Calculated properties

Q: What does PBEsol give for O7Pb2Rb2Sn2 in P-3?
A: The V/N is 21.4 Å³ per atom.

Q: What does r²SCAN+rVV10 give for the neutral Se vacancy (site 1 of 3) in LiSe6Ti3 in P-3m1 (30-atom host supercell, chemical potentials taken from the elemental phases) (remark: doubtful: it includes the strain energy of another functional's geometry)?
A: The formation enthalpy is 3.15 eV.

Task: estimate the BLYP result for In2N7Sc5 in C2/m.
Answer: directionally averaged hole effective mass (harmonic mean) 0.882 m_0

Task: estimate the SCAN result for a (11-20) slab of C2Si in P3m1 (8.8 Å thick film) (remark: doubtful: it includes the strain energy of another functional's geometry).
Answer: surface energy γ 2.34 J m⁻²

Task: estimate the LDA result for the neutral Ga vacancy (4-fold site) in CGa2S in R3m (28-atom host supercell) (remark: doubtful: the moment doesn't fit the electron count, so bands are partly filled on this k-mesh).
Answer: computed maximum gap around the Fermi energy 1.042 eV and computed HOMO-LUMO gap 0.000 eV

Q: What does LDA give for C15 Co2Ti in Fd-3m?
A: The near-Fermi-level density of states (DOS, window half-width ≈ 0.4 eV) is 1.400 states/eV per atom.

Task: estimate the HSE03 result for Br8CdLi3Na3 in C2/m (remark: doubtful: it includes the strain energy of another functional's geometry).
Answer: ΔH_mix relative to Na6CdBr8 (Fm-3m) and Li6CdBr8 (Fm-3m) 15.46 meV atom⁻¹

Q: What does PBEsol give for a (100) slab of AsCsFe2Si in I4mm (7.3 Å thick film)?
A: The net spin moment is 0.69 μB/atom.

Q: What does SCAN give for C4CrMoW2 in Pmm2?
A: The near-Fermi-level density of states (DOS, window half-width ≈ 0.4 eV) is 0.222 states/eV per atom.

Task: estimate the PW91 result for TiCrSb2 in P-3m1.
Answer: net spin moment 0.51 μB/atom

Q: What does AM05 give for a (010) slab of ordered HfTa0.5Nb0.5C2 in C2/m (8.1 Å thick film)?
A: The near-Fermi-level density of states (DOS, window half-width ≈ 0.2 eV) is 0.277 states/eV per atom.

Q: What does PBE0@PBE give for a (100) slab of argutite (GeO2) (11.1 Å thick film)?
A: The CBM depth below vacuum is 5.45 eV.

Q: What does HSE06@PBE give for a (11-20) slab of ordered CdSe0.5Te0.5 in P3m1 (4.4 Å thick film)?
A: The CBM depth below vacuum is 3.31 eV.

Task: estimate the PBE result for a (10-10) slab of alpha-NaFeO2-type BiKS2 (10.8 Å thick film).
Answer: work function φ 4.44 eV

Task: estimate the MACE-MPA-0 (machine-learned potential) result for a neutral Na-on-Ti antisite (6-fold site) in NaBiTi2O6 in R3 (30-atom cell, from the pure elements).
Answer: formation enthalpy 8.07 eV

Q: What does r2SCAN give for ordered In0.2Ga0.8P0.4Sb0.6 in Imm2?
A: The Ga–neighbour distance averaged over the 4 closest atoms is 2.557 Å.